formula & system & method & r(H–O) for the bond being formed [Å] & forming-bond H-O Mayer BO \\
\hline
gas-phase TS for protolytic formation of HfH$_{3}$(CH$_{3}$O) from HfH$_{2}$(CH$_{3}$O)$_{2}$ and H$_{2}$ with release of CH$_{3}$OH & reaction path with spin multiplicity 1 & ωB97X-D3(BJ) & 1.19 & 0.42 \\